[SevenNet-l3i5 (machine-learned potential)] HgAg4 (space group Immm): K0 = 83 GPa
[rev-vdW-DF2] CoCl2 (cobalt chloride) (space group P-3m1): K0 = 27 GPa [measured: CoCl2 (R-3m): bulk modulus = 22.9 GPa]
[PET-OMat-S (machine-learned potential)] Cr-Fe-Ni compound CrFe2Ni5 (space group I4/mmm): K0 = 172 GPa
[optB88-vdW] LiVPtHg (space group F-43m), on the lattice of LiVPtZn: K0 = 245 GPa
[vdW-DF2] W-Mo compound WMo3 (space group Fm-3m), under 5 GPa pressure: K0 = 258 GPa
[DFT-r2SCAN] Au2AlInO4 (gold aluminum indium oxide) (space group R-3m), same cell size and shape as Au2AlGaO4: K0 = 248 GPa
[PET-OMat-S (machine-learned potential)] LuNiC2 (lutetium nickel carbide) (space group P4/nmm): K0 = 174 GPa
[DFT-PBEsol] ScZr2As (space group Cmcm): K0 = 104 GPa
[MACE-MPA-0 (machine-learned potential)] Al8P5As3 (space group Pm): K0 = 92 GPa
[PET-OMAD-S (machine-learned potential)] BeHgGeSe4 (space group I-4): K0 = 42 GPa
[DFT-r2SCAN] BaMg2Hg3O6 (space group C2/m): K0 = 80 GPa
[SevenNet-l3i5 (machine-learned potential)] La5KS8 (lanthanum potassium sulfide) (space group I-4): K0 = 64 GPa
[PET-OMAD-S (machine-learned potential)] Ta4ZnTlC2 (tantalum zinc thallium carbide) (space group P-6m2): K0 = 173 GPa
[SevenNet-0 (machine-learned potential)] Mg-Rh-Pd-Ag compound Mg4RhPd2Ag (space group R-3m): K0 = 92 GPa
[DFT-r2SCAN] Ba2SrMgTe4 (barium strontium magnesium telluride) (space group P2/m): K0 = 35 GPa
[DFT-PBEsol] Ba2HfO4 (barium hafnium oxide) (space group I4/mmm): K0 = 123 GPa
[DFT-PBEsol] Ag-Ni-Al compound AgNi3Al4 (space group P4/mmm): K0 = 156 GPa
[DFT-PBEsol] Y3RuZn3Ge2 (space group P-62m): K0 = 94 GPa
[DFT-HSE06] Ir-Pt compound Ir6Pt (space group C2/m): K0 = 379 GPa
[MACE-MPA-0 (machine-learned potential)] SrCd2Sb2 (strontium cadmium antimonide) (space group P-3m1): K0 = 39 GPa
[DFT-r2SCAN] Cs2Sr2AsSb (space group P4mm): K0 = 17 GPa
[DFT-r2SCAN] HfW3N2 (space group P4mm): K0 = 318 GPa
[PET-MAD-S 1.6+D3(BJ) (machine-learned potential)] Na2TiF6 (sodium titanium fluoride) (space group P-31m), same cell size and shape as Ag2TiF6: K0 = 23 GPa
[DFT-HSE06] CuCd2ScTe4 (copper cadmium scandium telluride) (space group I-42m): K0 = 42 GPa
[PET-OMAD-S (machine-learned potential)] NaGeSb (space group P63mc): K0 = 28 GPa
[DFT-HSE06] La-Ag-In compound LaAgIn5 (space group P4/mmm): K0 = 53 GPa
[DFT-HSE06] MgAs2O6 (space group P-31m): K0 = 155 GPa
[MACE-MPA-0 (machine-learned potential)] Nb-Cr compound Nb7Cr (space group I4/mmm): K0 = 181 GPa
[PET-MAD-S 1.6 (machine-learned potential)] MgSiB4 (space group P6/mmm): K0 = 166 GPa
[PET-OMat-S (machine-learned potential)] Hf4Ga2S (hafnium gallium sulfide) (space group C2/m): K0 = 127 GPa
[SevenNet-l3i5 (machine-learned potential)] Co4PtNi4 (space group I4/mmm): K0 = 231 GPa
[PET-OMat-S (machine-learned potential)] Ni5GaAs (nickel gallium arsenide) (space group P4/mmm): K0 = 170 GPa